Q: What does DFT (LDA) give for AgAu2 in Immm (-4.5% biaxial strain in the (001) plane, other dimensions held)?
A: The density of electronic states g(E) within roughly 0.2 eV on either side of the Fermi level is 0.246 states/eV per atom, the mean Fermi speed is 12.84 10⁵ m/s, the strain energy is 89.57 meV atom⁻¹ and the mean in-plane stress (negative in compression) is -21.98 GPa.

Q: What does DFT-PBE give for HfTiNb2C2N2 in P3m1, #156 (+2% uniaxial strain along [11-20])?
A: The density of electronic states g(E) within roughly 0.2 eV on either side of the Fermi level is 0.224 states/eV per atom.

Task: estimate the AM05 result for TiAgGa2 in Fm-3m, #225.
Answer: density of electronic states g(E) within roughly 0.2 eV on either side of the Fermi level 0.923 states/eV per atom, mean Fermi speed 2.873 10⁵ m/s, spin polarization P close to the Fermi level 29.17 % and maximum site-projected spin moment 0.370 μ_B

Q: What does DFT-PBE give for hexagonal Ni2In in P63/mmc (at 2.5 GPa) (remark: doubtful)?
A: The density of electronic states g(E) within roughly 0.2 eV on either side of the Fermi level is 0.643 states/eV per atom.

Task: estimate the r2SCAN+rVV10 result for WMoN2 in Pmm2, #25 (+1.5% uniaxial strain along [010]).
Answer: density of electronic states g(E) within roughly 0.2 eV on either side of the Fermi level 0.502 states/eV per atom, mean Fermi speed 5.550 10⁵ m/s, strain energy 4.374 meV atom⁻¹ and applied uniaxial stress (σ > 0 for tension) 9.095 GPa

Q: What does DFT-r2SCAN give for Co2NiSi6 in P-3m1 (at 16 GPa)?
A: The density of electronic states g(E) within roughly 0.2 eV on either side of the Fermi level is 0.195 states/eV per atom.

Q: What does r2SCAN+rVV10 give for selenium (Se) in Pm-3m, #221 (remark: doubtful)?
A: The density of electronic states g(E) within roughly 0.2 eV on either side of the Fermi level is 0.463 states/eV per atom and the mean Fermi speed is 16.77 10⁵ m/s.

Task: estimate the MS2 result for Hf2GeSi3 in C2.
Answer: density of electronic states g(E) within roughly 0.2 eV on either side of the Fermi level 0.295 states/eV per atom